Calculated properties

F⁻-mediated splitting of MoO2(OH)-OMoO2OH (MoO3 model cluster) at its Mo–O bond under aqueous conditions (with 6 extra explicit water molecules and 1 M etchant, route where the new group first attaches to the metal) was studied in r2SCAN-D4/SMD//B3LYP-D4 (remark: this method missed its lab check; no saddle was found, so a constrained structure stands in for it; includes the metal's uptake of water; the metal may hold too few waters; forms with a further bridge, which can be much lower, were left out), where its ΔG of TS2 vs. separated reactants (Mo–O cleavage, 25 °C) equals -44.2 kJ mol⁻¹.
thermal ALD of Ru on Ru(10-11) from Ru(Me-amd)2(CO)2, then NH3 (doses: 10 Pa for 2 s then 100 Pa for 10 s, with 5 s purges, Me-amd: N,N'-dimethylacetamidinate) was studied in a mean-field microkinetic model on rev-vdW-DF2 (worse than guessing on published processes) (remark: this model missed its lab check; the precursor already loosens a ligand as it lands; the model has no sink for the precursor's carbon, so any that stays limits growth; no growth of Ru, with solid C favoured; that may be false, as this functional puts deposition too far uphill), where its net Ru gain per ALD cycle at a substrate temperature of 100 °C equals 0.0070 atoms/nm² and its net Ru gain per ALD cycle at a substrate temperature of 200 °C equals 0.00 atoms/nm².
Within r2SCAN+rVV10, a freestanding anatase (I41/amd) TiO2 (101) slab with 6 cation layers (2×1, bare, 2 Sc for Ti and 1 O vacancy per cell (39 Å²), dopants in the cation layer just beneath the outermost one) (remark: not checked against measurements) is found to have a solution energy (taking up bixbyite Sc2O3 and giving off rutile TiO2) of 1.026 eV per Sc and a dopant-induced shift in the vacuum-level step ΔE_vac (dopant side minus far side) of -0.53 eV.
The reaction Cr(CO)6 → Cr(CO)5* + CO (neutral ligand's displacement) on hydroxylated α-Al2O3(0001) with 15.3 bridging OH/nm² (1.37 nm² supercell) was studied in ωB97M-V//r2SCAN+rVV10 (remark: not checked against measurements; the saddle may be that of another motion), where its activation energy from the adsorbed state equals 1.44 eV, its transition-state energy relative to the separated reactants equals 0.97 eV, its Ea,rev (from adsorbed products) equals 0.79 eV and its overall activation energy, largest rise from any state to a later one, with desorption included equals 1.44 eV.
The Y-Y pair (Y_Hf–Y_Hf) in baddeleyite-type hafnium dioxide (charge -1, spin 1/2, about C1 symmetry, nucleus: Y with 7 O at 2.17 to 2.31 Å, part of the defect, 2.26 Å from the atom with the most spin) was studied in PBEsol on HSE06 geometries (remark: a lower, rearranged state exists), where its Voronoi atomic spin population ρ equals -0.004 electrons.
Dissolved Ni in HfB2 (P6/mmm) (rich limits set by the pure elements or spontaneous vacancies, ignoring other compounds) was studied in PBEsol on r2SCAN geometries (remark: the same calculation in r2SCAN missed its lab check; may not be converged with the cell's size; this route is in doubt), where its equilibrium activation energy for diffusion by the Hf vacancy mechanism, relative to its most stable site (Hf-rich limit) equals 14.02 eV and its equilibrium activation energy for diffusion by the Hf vacancy mechanism, relative to its most stable site (B-rich limit) equals 6.58 eV.
An O atom (of a hydroxyl; neighbours Ga at 1.87 Å (which has 4 O), Zn at 2.08 Å (4 O), Zn at 2.20 Å (4 O); H at 0.974 Å; 0.97 Å from the defect) at interstitial H (charge +1; as a hydroxyl; nearest metals Zn at 2.5 Å, Ga at 2.5 Å, Zn at 2.6 Å, Zn at 2.9 Å and Zn at 3.1 Å) in non-crystalline Ga-Zn oxide of metal composition Ga:Zn = 1:2 was studied in r2SCAN (remark: such values missed their lab check; a learned potential made the glass), where its ¹⁷O quadrupolar coupling constant C_Q equals -6.42 MHz and its asymmetry ηQ of the quadrupole coupling tensor equals 0.33.
The Ge-Zn pair (Ge_Ga–Zn_Ga) in β-gallia (charge +1, spin 1/2, on the Ga site with 4 O at a mean 1.84 Å and the Ga site with 4 O at a mean 1.84 Å, about C1 symmetry, nucleus: O with 3 Ga at 1.87 to 2.02 Å, 2.41 Å from the atom with the most spin) was studied in r2SCAN on HSE06 geometries (remark: in a test radical the isotropic part was over 25% off the all-electron value), where its isotropic hyperfine parameter a for ¹⁷O equals -56.5 MHz and its anisotropic part b of the ¹⁷O hyperfine interaction (A∥ = a_iso + 2b) equals -40.7 MHz.
Within r2SCAN+rVV10, the band of the O-H stretch of weakly hydrogen-bonded OH bonded to Si (the 2nd highest in wavenumber of 3 such; one mode per cell) at the reacting site after the step O-H* + HfI4 → O-HfI3* + HI on OH-terminated α-cristobalite SiO2(101) with 4.9 single Si-OH groups per nm² (1.6 nm² surface cell) (remark: the product may have lower forms) is found to have a mean length of the bonds involved in the stretch of 0.966 Å, a Cartesian force constant of the bonded pair projected onto the bond axis of 47.2 eV/Å² and a H···I H-bond distance of 2.76 Å.
The N-vacancy pair (N_C–Vac_Si) in 4H-silicon carbide (P63mc) (C_h–Si_k site pair, total magnetization 1 μ_B (q = 0) and 2 μ_B (q = -1)) was studied in HISS (remark: may be a broken-symmetry spin state; such values missed their lab check), where its relaxation energy in charge state 0, from the equilibrium geometry of charge state -1 equals 0.40 eV, its Huang–Rhys factor S for relaxation in charge state 0 from the geometry of charge state -1 equals 5.7, its ħΩ (charge 0, 0/-1 configuration coordinate) equals 62 meV, its relaxation energy in charge state -1, from the equilibrium geometry of charge state 0 equals 0.32 eV, its Huang–Rhys factor S for relaxation in charge state -1 from the geometry of charge state 0 equals 4.7 and its ħΩ (charge -1, 0/-1 configuration coordinate) equals 58 meV.
aqueous [Ce(C6H5O3)(H2O)6]²⁺ (dodecahedral, doublet, ligand bound by 1 carbonyl O and 1 phenolic O; ligand, in any protonation state: maltolate) was studied in B3LYP-D4/C-PCM with no outer waters, where its computed Ce–O(phenol) bond length equals 2.355 Å, its interatomic distance between Ce and the ligand's carbonyl O equals 2.487 Å, its d_min(Ce–OH2) equals 2.580 Å and its length of the longest cerium–water bond equals 2.644 Å.
Within r2SCAN, O vacancy in the vicinity of the a-SiO2/a-La2O3 interface (6.0 Å from interface 1 in a-SiO2, coordinated by 2 Si) (remark: one site in one model; shallow levels aren't counted) is found to have a stable defect charge from VBM to CBM of amorphous La2O3 of 0.00 e.
A Ga atom (with a share of the trapped electrons; neighbours O at 1.91, 1.95 and 2.05 Å; nearest metal Zn at 2.39 Å; 2.9 Å from the defect) at interstitial H (charge -1; as a hydroxyl; nearest metals Ga at 2.4 Å, Ga at 2.6 Å, Ga at 2.9 Å, Zn at 3.0 Å and Ga at 3.1 Å) in non-crystalline Ga-Zn oxide of metal composition Ga:Zn = 2:1 was studied in HSE06 ΔSCF on r2SCAN geometries (remark: not checked against measurements; a learned potential made the glass; metals trap two of the electrons; without the cell's charged background, about 0.2 eV higher per unit of positive charge), where its ΔBE(Ga 2p) relative to the Ga mean in the defect-free film equals -0.62 eV.
A Zn atom (bonded to 4 O; 3.45 Å from the defect) at an O vacancy (charge +2; the missing O was bonded to 2 In and 2 Zn; nearest metals In at 2.4 Å, In at 2.4 Å, Zn at 2.6 Å, Zn at 3.4 Å and Zn at 3.5 Å) in amorphous In-Ga-Zn oxide (In:Ga:Zn = 2:1:3) was studied in r2SCAN (remark: not checked against measurements; a learned potential made the glass; without the cell's charged background, about 0.2 eV higher per unit of positive charge; with the core hole its sign may differ), where its initial-state Zn 1s core-level binding energy shift relative to the Zn average in the defect-free film equals 0.25 eV and its Zn 1s binding energy shift in the initial-state approximation, relative to the same atom without the defect equals 0.33 eV.
A substitutional Ag impurity at the In site in bixbyite indium sesquioxide (Ia-3) (charge-state-specific ground-state geometry) was studied in HSE06 (remark: the supercell may bias an open shell's anisotropy; its two charges lie on unlike sites or axes; not checked against measurements), where its (+1/0) charge transition level above the VBM at -1.5% hydrostatic volume change equals 0.871 eV, its (+1/0) charge transition level above the VBM at +1.5% hydrostatic volume change equals 0.769 eV, its defect level (+1/0) above Ev with -2% biaxial strain in the (001) plane, in the energetically preferred orientation equals 0.855 eV, its defect level (+1/0) above Ev with +2% biaxial strain in the (001) plane, in the energetically preferred orientation equals 0.720 eV, its ε(+1/0) − E_VBM for the lowest-energy orientation under [110] uniaxial stress at -1% strain equals 0.794 eV and its ε(+1/0) − E_VBM for the lowest-energy orientation under [110] uniaxial stress at +1% strain equals 0.772 eV.
Within PBEsol, a single Zr atom adsorbed on Zn(0001) (remark: the same calculation in r2SCAN+rVV10 missed its lab check on barriers) is found to have an Ed (hopping, easiest direction) of 0.967 eV.
A Pt atom (bonded to 3 C, and to 2 N of the surface) of adsorbed Pt(MeCp)Me3 (with a ligand detached from its metal) on bare AlN(10-10) surface (adsorbed at a surface density of 1.08 × 10¹⁴ per cm²) was studied in r2SCAN on r2SCAN+rVV10 geometries (remark: partly dissociated, with a bond stretched by over 18%), where its net Bader charge of the platinum atom in the ground state equals 0.54 e, its q_Bader(Pt) with the core hole (hole charge included) equals 0.51 e and its Bader electrons gained by the adsorbate upon core-hole creation (overestimates the charge transfer) equals 0.38.
A free-standing 1.84 nm diameter [110] nanowire of TiN (titanium mononitride) (Fm-3m) (84 atoms per unit cell, composition Ti42N42, T = 300 K, transport along the wire axis) was studied in r2SCAN (remark: not checked against measurements; magnetic here, unlike the bulk, perhaps spuriously; the k-mesh may miscount a channel), where its ballistic Landauer conductance equals 12.6 G₀, its ballistic conductance normalised to cross-sectional area equals 0.366 ×10¹⁵ S/m², its (G_bal/A)/(G_bal/A)_bulk equals 0.292, its CRTA conductivity divided by the bulk value at identical τ equals 0.116 and its majority-spin ballistic conductance fraction G_maj/(G_maj + G_min) equals 51 %.
Within TASK, interstitial H near the interface of SiO2 on GaN(1-100) (1.3 Å into the GaN from interface 2, bonded to 1 N at charge +1, bonded to 3 Ga at charge -1) (remark: one site in one model; shallow levels aren't counted; its depth differs with its charge) is found to have a stable charge state at the VBM of GaN of 1 e and a stable charge state for the Fermi level at the GaN conduction band minimum of -1 e.
Within PW6B95-D3(BJ) on a saddle from the learned potential OrbMol-v2, CuH(acac)(NH2) formation from Cu(acac) and NH3 via gas-phase oxidative addition (acac: acetylacetonate) (remark: not checked against measurements; DFT didn't confirm this saddle) is found to have a singlet transition-state energy without ZPE relative to the free reactants of 89.7 kJ mol⁻¹.
Within rev-vdW-DF2, the reaction SiH4* → SiH3* + H* on Co/Si-terminated CoSi(100) precovered with 1.9 (EtCp) per nm² (1.56 nm² cell) (remark: this method missed its lab check on clean surfaces' barriers; it may split as it lands; the saddle has no imaginary mode on a rigid slab; the saddle is mainly another motion than the bond's breaking) is found to have a transition-state energy relative to the adsorbed reactant of 0.10 eV.
The solute Pd on the (111) surface of Cu (copper) (Fm-3m) ((332) vicinal, no reconstruction, step B (close-packed, triangular microfacet), 11.7 Å terraces, Pd_ad on the terrace (fcc hollow), 1 Pd/7.6 Å of step) was studied in PBEsol (remark: converged only to about 0.04 eV), where its work function change relative to the clean surface equals -0.17 eV.
Within r2SCAN, HfO2:Y (Pca2₁, 12.5% cation-site substitution, 3.12% of O sites vacant for charge balance) ((111) epitaxial film, biaxial strain of 0%, alloy modelled by one Hf28Y4O62 SQS, spatially uniform switching by oxygen transit through the metal planes, via Pbcm) (remark: the same calculation in r2SCAN+rVV10 missed its lab check; real films switch at far lower fields) is found to have an Ec (intrinsic, max. path slope, forward) of 24.7 MV/cm and a backward intrinsic coercive field (maximum-slope estimate from the switching path) of 30.2 MV/cm.
Within PBE0-D3(BJ) on r2SCAN+rVV10 geometries, the reaction Ge-Ge + H2 → Ge-H + H-Ge of one molecule with one Ge-Ge bond in amorphous phase of GeSe (at a 2.55 Å bond chosen as representative, where the Ge under attack is bound to 2 Se and 2 Ge and the departing Ge to 3 Se and 1 Ge, the latter's back bonds at 105°, 115° and 132° to the bond) (remark: barely checked against measurements; a learned potential made the glass; other bonds change too; probably about 0.2 eV too low, to judge by coupled cluster on molecules; includes a lasting rearrangement of the glass; a higher saddle may lie on the way) is found to have a TS energy (relative to the isolated molecule and bare glass) of 1.71 eV.